Simulation summary

gaseous SnCl3(OSiH3)⁺, doublet, cation of: trichloro(siloxo)tin / ωB97X-D3(BJ) (remark: the ion is at best metastable) / highest Hirshfeld spin population on one Cl atom 0.01 / Hirshfeld spin population on the siloxo ligand 0.98
amorphous In-Ga-Zn oxide (In:Ga:Zn = 1:2:1), O atom (bonded to 3 In and 1 Ga; 3.86 Å from the defect) at interstitial H (charge -1; as a hydroxyl; nearest metals Zn at 2.3 Å, Zn at 2.4 Å, Ga at 2.5 Å, In at 2.7 Å and In at 3.0 Å) / LAK on r2SCAN geometries (remark: such values missed their lab check; a learned potential made the glass; metals trap two of the electrons, and in HSE06 such forms are almost never as stable as charge +1) / quadrupole coupling C_Q of ¹⁷O 2.13 MHz
HfO2:Y,Si (P21/c monoclinic), Y on 12.5% and Si on 6.25% of cation sites, compensating vacancies on 3.12% of O sites, stress-free, one quasi-random Hf26Y4Si2O62 cell / HSE06 / mean static permittivity (at fixed strain) 16.2 / lowest principal static permittivity (at fixed strain) 14.5 / middle principal static permittivity (at fixed strain) 16.5 / highest principal static permittivity (at fixed strain) 17.6
Ru (P63/mmc), Pt on Ru's site at the top of the slip by 1/3[-12-10] on (10-10) / PBEsol on r2SCAN geometries (remark: not checked against measurements; the reference site may not be converged) / segregation energy (on the site nearest the fault plane, negative if bound) -0.230 eV
gaseous AlCl(NH2)⁻, singlet, anion of: amidochloroaluminium / ωB97X-D3(BJ) / Al-Cl distance 2.313 Å / Al-N distance 1.840 Å / Cl-Al-N angle 95 degrees
amorphous SiO2 with a surface F coverage of 4.1 nm⁻², etch step (*O)2SiF2 + HF(g) + H2O(g) → (*O)SiF3 + *OH + H2O(g) (HF breaking the Si-O back bond, with H2O as the proton's relay), at the Si that starts bonded to F at 1.56, F at 1.58, O at 1.60 and O at 1.61 Å, whose 1.61 Å bond breaks, 1.45 nm² cell / r2SCAN+rVV10 (remark: one patch of a glass that a learned potential made; one site of one small amorphous model; the surface is metastable, as it has a lower form) / zero-point correction to the activation barrier (from the adsorbed state) 0.01 eV / zero-point correction to the transition-state energy (relative to the separated reactants) 0.18 eV / zero-point correction to the co-adsorption energy of both molecules before reaction 0.17 eV / zero-point correction to the reaction energy (from the separated reactants to the separated products) 0.09 eV
gaseous NbF5(PH3), name: pentafluoro(phosphine)niobium / ωB97M-V//ωB97X-D3(BJ) (remark: not checked against measurements) / vertical ionization energy 11.83 eV / vertical electron affinity 0.86 eV / adiabatic electron affinity 1.73 eV / anion vertical detachment energy 2.40 eV
the gas-phase dissociation IrH(PF3)4 → Ir(PF3)4 + H / r2SCAN-D4//ωB97X-D3(BJ) (remark: not checked against measurements) / bond dissociation energy at 0 K 3.46 eV
alpha-quartz germanium(IV) oxide (#152), Zr_Ge center / HSE06 (remark: the carriers may be the host's own; a charge may not be stable) / highest stable charge 2 e
bare TiC(100) slab, MoF6 adsorbed, 1.21 nm² cell / optB88-vdW//r2SCAN+rVV10 (remark: not checked against measurements) / molecular adsorption energy (negative if bound) -2.64 eV
TiN (titanium(III) nitride) (#225), isolated 0.37 nm thick (111) slab, 3 atomic layers, both faces Ti-terminated / PBEsol on rescaled r2SCAN geometries / density of states at the Fermi level 1.29 states/(eV atom)
vacuum-separated HfO2 (011) slab containing 3 cation planes and constructed from the antipolar orthorhombic structure (space group Pbca), indexed on a 10.0 × 5.2 × 5.0 Å cell, bare / LDA on r2SCAN+rVV10 geometries (remark: not checked against measurements) / energy of the crystal that it was cut from relative to the bulk monoclinic (P21/c) phase 28.9 meV per cation
O atom at an interstitial site inside a suspended 2H-MoTe2 monolayer / dielectric-dependent range-separated hybrid r2SCAN (remark: the defect holds the carrier little better than the perfect sheet does; a charge is only barely stable; such values missed their lab check) / transition level above valence band (0/-1) 1.75 eV / transition level below conduction band (0/-1) 0.15 eV / transition level relative to the vacuum level (0/-1) -3.65 eV
tetragonal ZrO2 in P42/nmc with Ga at 6.25% and Sc at 6.25% of the cation sites and O vacancies at 3.12% of the O sites for charge neutrality, stress-free, one quasi-random Zr28Ga2Sc2O62 cell / PBEsol (remark: the same calculation in r2SCAN+rVV10 missed its lab check) / mean static permittivity (at fixed strain) 32.4 / lowest principal static permittivity (at fixed strain) 29.0 / middle principal static permittivity (at fixed strain) 33.2 / highest principal static permittivity (at fixed strain) 35.0
amorphous Ga-Zn-O with Ga:Zn = 1:1, Zn atom (bonded to 4 O; 3.26 Å from the defect) at interstitial H (charge -1; as H on metal; nearest metals Ga at 1.6 Å, Zn at 2.4 Å, Ga at 3.0 Å, Ga at 3.2 Å and Zn at 3.3 Å) / r2SCAN (remark: such values missed their lab check; a learned potential made the glass; usually not the lowest form at this charge) / quadrupole coupling C_Q of ⁶⁷Zn 19.1 MHz / field-gradient asymmetry η 0.43
CC(C)O(ads) → CCO(ads) + C(ads) on Mo(321) / r2SCAN+rVV10//rev-vdW-DF2 (remark: the same calculation in rev-vdW-DF2 missed its lab check) / activation barrier from the adsorbed reactant 1.06 eV
amorphous In-Ga-Zn oxide (In:Ga:Zn = 2:3:1), O atom (bonded to 1 In, 2 Ga and 1 Zn; 3.23 Å from the defect) at interstitial H (charge +1; as a hydroxyl; nearest metals Ga at 2.6 Å, In at 2.6 Å, Ga at 2.7 Å, In at 2.8 Å and In at 3.0 Å) / LAK on r2SCAN geometries (remark: such values missed their lab check; a learned potential made the glass) / quadrupole coupling C_Q of ¹⁷O 3.89 MHz
hydroxyl-covered α-Al2O3(0001) surface bearing 15.3 bridging OH groups nm⁻², reaction O-Hf(NEtMe)3* + H2O → O-Hf(NEtMe)2(OH)* + HNEtMe (co-reactant's ligand exchange; following O-H* + Hf(NEtMe)4 → O-Hf(NEtMe)3* + HNEtMe; the grafted Hf is bonded to one O and two OH of the surface), 1.37 nm² cell / transition-state theory on r2SCAN+rVV10 (remark: this method missed its lab check on barriers) / log10 of the rate constant of crossing the barrier in s⁻¹ (from the adsorbed state, 300 °C) 6.3 / log10 of the rate constant of crossing the barrier in s⁻¹ (from the adsorbed state, 400 °C) 7.3
Mo at the [1-10]-tilt Σ11 (113) symmetric grain boundary in fcc Ir, substituting for Ir, 8.16 solute atoms per nm² / r2SCAN (remark: the solute's site lies off the boundary plane) / shortest Mo-Ir distance 2.64 Å / shortest Mo-Mo distance 2.72 Å / Bader charge of the Mo solute 1.02 e / expansion normal to the boundary, relative to the clean one 0.05 Å
wurtzite AlN containing 16.7 at.% scandium relative to total cations, (0001) film at +2% biaxial strain, one quasi-random Al40Sc8N48 cell / LDA (remark: not checked against measurements) / longitudinal sound speed along c at open circuit 9.21 km/s
amorphous In-Ga-Zn oxide (In:Ga:Zn = 2:1:1), O atom (bonded to 3 In and 1 Ga; to 2 In and 1 Ga without the defect; 2.71 Å from the defect) at interstitial H (charge -1; as a hydroxyl; nearest metals Ga at 2.5 Å, Ga at 2.6 Å, In at 2.7 Å, In at 2.7 Å and In at 2.8 Å) / HSE06 on r2SCAN geometries (remark: such values missed their lab check; a learned potential made the glass; metals trap two of the electrons, and in HSE06 such forms are almost never as stable as charge +1; includes a lasting rearrangement of the glass) / quadrupole coupling C_Q of ¹⁷O -2.19 MHz
reaction Ni(Me-amd)* → Ni(CH3NC(CH2)NCH3)* + H* on Si-terminated NiSi2(111), Me-amd: N,N'-dimethylacetamidinate / harmonic transition-state theory on r2SCAN+rVV10//rev-vdW-DF2 (remark: the same calculation in rev-vdW-DF2 missed its lab check on barriers) / log10 of the forward rate constant in s⁻¹ (200 °C) -2.9 / log10 of the forward rate constant in s⁻¹ (300 °C) -0.4 / log10 of the forward rate constant in s⁻¹ (400 °C) 1.5 / log10 of the backward rate constant in s⁻¹ (300 °C, per site at unit coverages) 7.4
clean Cu(111) surface, (cyclopentadienyl)tris(dimethylamido)hafnium adsorbed on a full inhibitor layer of pyridine (bound by pyridine → C5H4N* + ½ H2; 4.7 per nm²), less one molecule per cell,, 1.48 nm² cell / r2SCAN+rVV10 (remark: not checked against measurements) / molecular adsorption energy (negative if bound) -0.92 eV
β-Ga2O3 (C2/m), W on Ga's site, charge +2, spin 1/2, on the Ga site with 6 O at a mean 2.00 Å, about Cs symmetry, nucleus: Ga with 4 O at 1.82 to 1.91 Å, 3.51 Å from the atom with the most spin, mean of 2 alike / PBEsol on HSE06 geometries (remark: the isotropic part lacks core polarization) / isotropic ⁶⁹Ga hyperfine coupling a 13.0 MHz / axial ⁶⁹Ga hyperfine coupling b (A∥ = a + 2b) 0.94 MHz
Co on W's site in free-standing monolayer 2H-WSe2 / r2SCAN+rVV10 (remark: such values missed their lab check) / transition level above valence band (-1/-2) 1.93 eV / transition level below conduction band (-1/-2) -0.23 eV / transition level relative to the vacuum level (-1/-2) -3.41 eV
the second transition state in the aqueous cleavage of the Ti-O bond of Ti(OH)3-OTi(OH)3 (a cluster model of TiO2) by NH3, 3 further explicit waters, etchant at 1 mol/L, a path on which the metal first binds the new group; at this point: H transfer / B3LYP-D4/C-PCM / Ti-O distance (bond to the leaving group) 1.919 Å / magnitude of the imaginary frequency 722 cm-1
GaN (gallium mononitride), Ga_N center, charge -1, spin 1/2, about Cs symmetry, nucleus: Ga with 3 N at 1.97 to 1.98 Å and 1 Ga at 2.20 Å, 2.2 Å from the atom with the most spin / r2SCAN on HSE06 geometries (remark: the isotropic part lacks core polarization; in a test radical the isotropic part was over 25% off the all-electron value) / isotropic ⁶⁹Ga hyperfine coupling a -35.1 MHz / axial ⁶⁹Ga hyperfine coupling b (A∥ = a + 2b) 4.78 MHz
hafnon (hafnium(IV) silicate), N_O center, charge 0, spin 1/2, about Cs symmetry, nucleus: O with 1 Si at 1.63 Å and 2 Hf at 2.11 to 2.28 Å, 2.82 Å from the atom with the most spin, mean of 2 alike / r2SCAN on HSE06 geometries (remark: in a test radical the isotropic part was over 25% off the all-electron value) / isotropic ¹⁷O hyperfine coupling a -9.10 MHz / axial ¹⁷O hyperfine coupling b (A∥ = a + 2b) -4.29 MHz
gaseous [Ti(OMe)4]2 / PBE0-D3(BJ) / dipole moment 0.04 D / HOMO energy -7.52 eV / calculated HOMO-LUMO gap 6.49 eV / zero-point energy 884.4 kJ/mol / standard entropy at 298 K 802 J/(mol K) / harmonic wavenumber of the strongest infrared band 1150 cm-1
Si(100)-(2×1):F with one F per dimer atom, etch step (*Si)2SnF2 + HF(g) → (*Si)SnF3 + *SiH (HF breaking the Sn-Si back bond; once the site has reacted with 1 F2; Sn in place of the reacting Si atom), 1.18 nm² cell / HSE06-D3(BJ)//r2SCAN+rVV10 (remark: r2SCAN+rVV10 missed its lab check on barriers) / activation barrier (from the adsorbed state) 1.73 eV / transition-state energy (relative to the separated reactants) 1.39 eV / reverse barrier 1.29 eV
AlOF in amorphous form, reaction Al(HCOO)* + 2 F* → Al vacancy + AlF2(HCOO)(g) at a top Al atom (originally bonded to 4 F and 2 O), in a rebuilt form of the surface, 1.39 nm² cell / ωB97M-V//r2SCAN+rVV10 (remark: not checked against measurements; one site of one small amorphous model) / desorption energy of the etch product 5.90 eV
fivefold-coordinated site on the α-AlF3 (01-12) surface, reaction Al(NH3)* + 3 F* → Al vacancy + AlF3(NH3)(g) at a top Al atom (originally bonded to 5 F), 1.92 nm² cell / RPBE//r2SCAN+rVV10 (remark: not checked against measurements) / desorption energy of the etch product 3.44 eV